DFT results

PBEsol predicts that tetragonal Ba₂ZrPbO₆ (P4/mmm, No. 123) has a V/N of 15.1 Å³ per atom.

r²SCAN gives KNaI2 (R-3m) (+1.5% biaxial strain in the (0001) plane) an energy difference ΔE with respect to the unstrained lattice of 1.061 meV per atom and a mean in-plane normal stress in the tension-positive convention of 0.284 GPa.